formula & case & functional & remark & result \\
\hline
bare AlN(10-10) & surface Al atom (bonded to 4 N, and to Al of the adsorbate; 1.1 Å below the adsorbate-free surface's top heavy atom) beside reacted AlCl3 (split into AlCl2 (on Al and N) and Cl (on Al)), coverage 1.08 per nm² & r2SCAN ΔSCF on r2SCAN+rVV10 geometries & its lab check passed, but had no case like this; its calibration, in a metal, may not carry over; other products may be lower & core-level Al 2p3/2 binding energy (from the vacuum level of the adsorbate-free surface, calibrated to one measured line) 77.83 eV \\
c-indium(III) oxide & substitutional Y on the In site (Y_In), In(C2) site, charge q = 0, n_def = 1e20 cm⁻³ & r2SCAN + T-matrix and Boltzmann transport & this method missed its lab check & lattice thermal conductivity at 200 K 22.9 W/(m K); lattice thermal conductivity at 400 K 9.57 W/(m K); lattice thermal conductivity at 600 K 6.30 W/(m K) \\